Simulation summary

(101) surface of α-cristobalite SiO₂ with 4.9 Q³ silanols/nm², band of the O-H stretch of weakly hydrogen-bonded OH bonded to Si (one mode per cell) at the reacting site after the step O-H* + SiH2I2 → O-SiH2I* + HI, 1.6 nm² per periodic cell
functional: DFT-PBEsol
remark: the product may have lower forms
mean bond length ⟨r⟩ of the stretching bonds: 0.982 Å